DFT results

Ra3MoN4 [Pbca] | r2SCAN meta-GGA | modulus of elasticity in shear 20 GPa | tensile modulus 51 GPa